Simulation summary

Formula & Symmetry & System & Theory & Remark & Result \\
\hline
tetragonal Ta3W2Pt5 & P4/mmm, no. 123 & -0.75% biaxial strain in the (001) plane & PBE & - & electronic density of states near the Fermi level (within about 0.2 eV) 0.698 states/eV per atom; strain energy per atom 2.529 meV per atom; avg. in-plane stress (+ = tension) -3.473 GPa \\
orthorhombic Pt3Zn5 & Pmm2, no. 25 & -0.75% biaxial strain in the (001) plane & optB88-vdW & - & electronic density of states near the Fermi level (within about 0.2 eV) 0.324 states/eV per atom \\
orthorhombic Co2CuNi & Cmmm, no. 65 & - & PW91 & - & electronic density of states near the Fermi level (within about 0.2 eV) 1.122 states/eV per atom; average Fermi velocity 2.687 10⁵ m/s; electron spin polarization in an energy window around EF -71.23 %; largest atomic spin magnetic moment 1.662 Bohr magnetons \\
trigonal BiNb2SbS4 & P-3m1, no. 164 & on the lattice of BiNb2AsS4 & PBE & doubtful & electronic density of states near the Fermi level (within about 0.2 eV) 0.211 states/eV per atom \\